Calculated properties

Ba2CaMgN8 (C2) by r2SCAN (remark: doubtful: the cell and its end members may not have kept one structure) → alloy formation enthalpy from the C2 parent compounds BaCaN4 and BaMgN4 31.86 meV atom⁻¹